Calculated properties

compound, case, functional, remark, segregation energy referenced to an interstitial site in bulk MoSi2 (negative values favor segregation) [eV]
interstitial N at the coincidence interface of tetragonal MoSi2(110) with β-Si3N4(0001), "most stable interstitial site, one solute atom per 0.53 nm², matched at 3:1 surface cells, rotated by 29.9°, Si3N4 strained by 3.1% and 2.8%", r2SCAN, "not checked against measurements; an idealized interface, with no sites tried inside the Si3N4", -4.54